First-principles data

With r2SCAN, we obtain for the (100) surface of Ba8 Hf1 O24 Ti7 in I4mm an adsorption energy of CH3 by the try's functional of 1.78 eV.